With r2SCAN+rVV10, we obtain for Ta substituting for Co in CoPt3 [Pm-3m] (1 in 8) a density of states within about 0.4 eV of the Fermi level of 0.767 states/eV per atom, a spin polarisation near the Fermi level of -12.08 % and a largest spin moment on one atom of 2.339 μB.
Calculations on the (11-20) face of ScS (scandium monosulfide) [P6_3/mmc, No. 194] (3.6 Å film) with HSE06 yield a density of states within about 0.4 eV of the Fermi level of 0.472 states/eV per atom.
Calculations on ScIrNiIn [F-43m, No. 216] with optB88-vdW yield a density of states within about 0.4 eV of the Fermi level of 0.593 states/eV per atom.
With HISS, we obtain for Cu substituting for Au in Hf5Co2Au [I4/mcm] (1 in 4) a density of states within about 0.4 eV of the Fermi level of 0.585 states/eV per atom.
Calculations on Cu substituting for Ag in BeAg2SnTe4 [I-42m] (1 in 8) with HSE06 (remark: doubtful: the average over energy may be far from the value at the Fermi level itself, and can even change the other way) yield a density of states within about 0.4 eV of the Fermi level of 0.065 states/eV per atom.
Calculations on Mo2Cr [P-3m1, No. 164] with PBEsol yield a density of states within about 0.4 eV of the Fermi level of 0.780 states/eV per atom.
With r2SCAN, we obtain for neutral V_{Fe} in Sc4FeRh3 [I4/mmm, No. 139] (32-atom cell) a density of states within about 0.4 eV of the Fermi level of 0.393 states/eV per atom.
Calculations on a neutral Sc-on-Rh antisite in ScRhCu4 [F-43m] (24-atom cell) with r2SCAN yield a density of states within about 0.4 eV of the Fermi level of 0.597 states/eV per atom.
Calculations on neutral Ge_{Mg} in MgLa2Ge2 [P4/mbm, No. 127] (30-atom cell) with LDA yield a density of states within about 0.4 eV of the Fermi level of 0.399 states/eV per atom.
With PBEsol, we obtain for neutral v_{Ti} in Ti2VAu [P4_2/mmc, No. 131] (32-atom cell) a density of states within about 0.4 eV of the Fermi level of 1.119 states/eV per atom, a spin polarisation near the Fermi level of 0.65 %, a net spin moment of the cell of 0.924 μB and a largest spin moment on one atom of 0.311 μB.
With PBEsol, we obtain for BaCu2InSe3S [Cm, No. 8] a density of states within about 0.4 eV of the Fermi level of 0.314 states/eV per atom and an energy of mixing from BaCu2InS4 and BaCu2InSe4 in the I-42m structure of 3.662 meV/atom.
Calculations on Ti35Sn [P6/mmm] with HSEsol yield a density of states within about 0.4 eV of the Fermi level of 0.632 states/eV per atom.
Calculations on neutral V_{Rh} in PdRh2S4 [I4_1/amd, No. 141] (28-atom cell) with r2SCAN+rVV10 yield a density of states within about 0.4 eV of the Fermi level of 0.577 states/eV per atom.
With r2SCAN, we obtain for C substituting for O (site 1 of 2) in KSrNb2O6 [Cmmm] (1 in 18) a density of states within about 0.4 eV of the Fermi level of 0.134 states/eV per atom.
With r2SCAN, we obtain for RuCo2PtAl4 [C2/m, No. 12] a density of states within about 0.4 eV of the Fermi level of 0.326 states/eV per atom.
Calculations on a neutral Ga-on-Mg antisite (13-fold site) in Mg6CuGa2 [P-62m] (27-atom cell) with r2SCAN yield a density of states within about 0.4 eV of the Fermi level of 0.355 states/eV per atom.
With r2SCAN+rVV10, we obtain for Cu_{Pd} in delta-Pd2Al3 (1 in 18) a density of states within about 0.4 eV of the Fermi level of 0.220 states/eV per atom.
With optPBE-vdW, we obtain for a neutral He interstitial in Sc3Cu2Zn3 [P-62m] (24-atom cell) a density of states within about 0.4 eV of the Fermi level of 0.758 states/eV per atom.
Calculations on Hf3Pd3Bi2Sb [P-6] with r2SCAN yield a density of states within about 0.4 eV of the Fermi level of 0.600 states/eV per atom.
Calculations on W6Ni7 [R-3m, No. 166] with PBEsol yield a density of states within about 0.4 eV of the Fermi level of 1.066 states/eV per atom, a shear modulus (Hill average) of 115.8 GPa, a Young's modulus (Hill average) of 307.4 GPa, an elastic constant C11 of 453.9 GPa, an elastic constant C12 of 253.1 GPa and an elastic constant C13 of 184.4 GPa.
Calculations on Nb_{Ti} (site 3 of 4) in Ti4ZnGa11 [P4mm, No. 99] (12.5% Nb) with HISS yield a density of states within about 0.4 eV of the Fermi level of 0.214 states/eV per atom.
With PBEsol, we obtain for N_{O} in Sc3InO [R-3m, No. 166] (1 in 7) a density of states within about 0.4 eV of the Fermi level of 0.632 states/eV per atom.
With r2SCAN, we obtain for Au_{Pd} (next to 6 Ag, 2 In and 3 Ni) in PdNiAgIn2 [P3m1, No. 156] (1 in 6) a density of states within about 0.4 eV of the Fermi level of 0.456 states/eV per atom.
Calculations on WC-type molybdenum mononitride [P-6m2, No. 187] with optB88-vdW yield a density of states within about 0.4 eV of the Fermi level of 0.573 states/eV per atom.
With r2SCAN, we obtain for Bi_{Cu} in Ca2CuO3 (dicalcium cuprate) [Immm, No. 71] (11.1% Bi) a density of states within about 0.4 eV of the Fermi level of 0.153 states/eV per atom.
With PBEsol, we obtain for C substituting for N (site 2 of 2) in B5N4P [Imm2] (1 in 20) a density of states within about 0.4 eV of the Fermi level of 0.029 states/eV per atom.
With PBEsol, we obtain for AgPS [Pnma, No. 62] a density of states within about 0.4 eV of the Fermi level of 0.072 states/eV per atom, a shear modulus (Hill average) of 21.00 GPa, a Young's modulus (Hill average) of 57.00 GPa, a Poisson's ratio (Hill average) of 0.357, a longitudinal speed of sound in a polycrystal of 4.480 km/s and a transverse speed of sound in a polycrystal of 2.111 km/s.
With PBEsol, we obtain for neutral V_{Zn} (site 1 of 3) in LaZn4 [Cmcm, No. 63] (30-atom cell) a density of states within about 0.4 eV of the Fermi level of 0.646 states/eV per atom.
With HSEsol, we obtain for neutral V_{As} in Ca2Cu2AsSb [P-6m2, No. 187] (24-atom cell) a density of states within about 0.4 eV of the Fermi level of 0.138 states/eV per atom.
Calculations on FeRuZn6 [Cmcm, No. 63] with HSE12s (remark: not the ground state) yield a density of states within about 0.4 eV of the Fermi level of 0.264 states/eV per atom, a spin polarisation near the Fermi level of 9.11 % and a largest spin moment on one atom of 3.049 μB.
With WC, we obtain for Hf3Zr3Ti2N8 [Cm, No. 8] a density of states within about 0.4 eV of the Fermi level of 0.364 states/eV per atom.
With PBEsol, we obtain for neutral V_{Ga} in Sc2Co3Ga [R-3m, No. 166] (24-atom cell) a density of states within about 0.4 eV of the Fermi level of 1.100 states/eV per atom, a spin polarisation near the Fermi level of -36.10 %, a net spin moment of the cell of 5.879 μB and a largest spin moment on one atom of 0.833 μB.